| compound | space group | system | method | work function [eV] | measured |
|---|---|---|---|---|---|
| Re₂BiO₆ | C2/c, #15 | (1 1 0) surface | r2SCAN | 4.57 | - |
| Al₃CuSc₃Si₂ | P6̄2m, #189 | (303̄1) surface | r2SCAN | 4.06 | - |
| D023 hafnium trialuminide | - | (1 1 4) surface | r2SCAN | 4.33 | - |
| Al₆Fe₅ | Immm, #71 | (1 0 0) surface | r2SCAN+rVV10 | 4.53 | - |
| BaCuSn2 | Cmcm | (110) surface | PBEsol | 2.84 | - |
| Hf2TlC | P63/mmc | (10-12) surface | r2SCAN | 3.53 | - |
| GaHfCu₂ | P6₃/mmc, #194 | (101̄3) surface | r2SCAN | 4.30 | - |
| Y2Ni | Pnma | (210) surface, no spin | r2SCAN | 3.33 | - |
| cubic perovskite NbBaO₃ | - | (2 1 0) surface | r2SCAN+rVV10 | 2.18 | - |
| α-zirconium | - | (112̄3) surface | r2SCAN | 3.29 | Zr (hcp, P63/mmc): work function 4.1 eV (298.15 K) |
| FeTi3S6 | P-31c | (10-10) surface | r2SCAN | 5.20 | - |
| In₅AgLa | P4/mmm, #123 | (1 1 2) surface | PBEsol | 3.92 | - |
| Tc8Rh | I4/mmm | (211) surface | r2SCAN | 4.35 | - |
| FeSi-type chromium monosilicide | - | (2 0 1) surface, spin polarization neglected | PBEsol | 4.70 | CrSi (P213): work function 3.47 eV (298 K) |
| D022 niobium trialuminide | - | (1 1 0) surface | r2SCAN | 4.07 | - |
| Ho3InN | Pm-3m | (210) surface | r2SCAN | 3.30 | - |
| NiHf₂ | I4/mcm, #140 | (1 0 0) surface, spin polarization neglected | r2SCAN | 3.82 | - |
| CoMn₅ | Cmmm, #65 | (0 1 0) surface | r2SCAN | 3.79 | - |
| Cr₂Mo | Fd3̄m, #227 | (3 1 1) surface, spin polarization neglected | r2SCAN+rVV10 | 4.65 | - |
| Ca3Au2Bi2 | Cmmm | (131) surface | r2SCAN | 3.53 | - |
| Mn₁₂Ge₅ | I4/m, #87 | (1 2 1) surface | r2SCAN | 3.71 | - |
| GaTi₄C₃ MAX phase | - | (101̄2) surface | r2SCAN | 3.49 | - |
| La₂BC | C2/m, #12 | (2 0 1̄) surface | r2SCAN | 3.06 | - |
| Ag₂LaSb₂ | P4/nmm, #129 | (1 1 1) surface | r2SCAN+rVV10 | 3.86 | - |